Computed values

Crystal	Case	Theory	Remark	Br-Si ICOHP (avg.), added Br attached to 1 Si [eV]	ICOBI bond index of the Br–Si bonds, averaged over added Br with Si coordination number 1
NH<sub>2</sub>/NH-bearing a-Si<sub>3</sub>N<sub>4</sub> in a rearranged geometry after 1.7 NH<sub>2</sub> → Br substitutions per nm²	surface unit cell of 1.16 nm²	r²SCAN+rVV10	from a provisional projection; one patch of a glass that a learned potential made	-5.83	0.77
initially bare Si0.5Ge0.5(100), with buckled dimers (p(2×2)), after adsorbing 4.9 Br per nm²	surface unit cell of 1.23 nm²	r²SCAN+rVV10	from a provisional projection; one random arrangement of the alloy	-6.42	0.94
bare buckled-dimer Si(100), p(2×2) cell, following HBr adsorption to 6.8 × 10¹⁴ molecules cm⁻²	surface unit cell of 1.18 nm²	r²SCAN+rVV10	a rebuilt layer, which a real surface needn't reach; from a provisional projection	-6.29	0.92
(010) face of orthorhombic NiSi (Pnma, b shortest), initially bare, with bromine adsorbed at an areal density of 0.9 atoms nm⁻²	surface unit cell of 1.13 nm²	r²SCAN+rVV10	from a provisional projection; the starting surface has a lower form	-5.80	0.83